Simulation summary

HfZr₂TiN₄ (space group C2/m, monoclinic), neutral vacant Ti site, supercell of 32 atoms | r2SCAN | average outward movement of the atoms coordinating the defect site: 0.134 Å | largest displacement magnitude among host-lattice atoms: 0.136 Å
cubic CaZrF6 (space group Fm-3m), (001) surface, 8.5 Å film | HSE06 | surface energy per unit area: 0.28 J/m^2
CdSnZn₂O₄ (space group Pm, monoclinic), neutral Cd on the Zn site (site 2 of 2), 32-atom cell, μi = μi(pure element) | r²SCAN+D3(BJ) (remark: doubtful: a label or description may not fit the structure that was computed) | formation energy E_f: 0.98 eV
Sr₂IrGe (space group R3m, rhombohedral) | r2SCAN | formation energy: -0.55 eV atom⁻¹
Na2TlInS4 (space group P2/m), Hg substituting for Tl, 1 in 4 | WC | net μ_spin per cell: 0.999 μ_B | highest spin moment of any atom: 0.162 μ_B
beryllium hydride (space group I4̄2d, tetragonal), neutral vacant Be site, supercell of 48 atoms | r2SCAN | calculated widest gap in the density of states around EF: 4.470 eV | calculated ε(lowest unoccupied) − ε(highest occupied): 4.470 eV
CuNi₅Se₈ (space group F4̄3m, cubic), Sn substituting for Ni (4-fold site), with 20% tin | PBEsol | average DOS within approximately ±0.4 eV of the Fermi level: 0.574 states/eV per atom
CoPd₄Ni₃ (space group P3m1, trigonal), (112̄0) facet, slab thickness = 6.6 Å | HSE06 (remark: doubtful: it includes the strain energy of another functional's geometry) | surface energy per unit area: 1.29 J/m^2